DFT results

Zr6RuIn (R-3); optB88-vdW (remark: doubtful: it includes the strain energy of another functional's geometry); E_f -0.22 eV atom⁻¹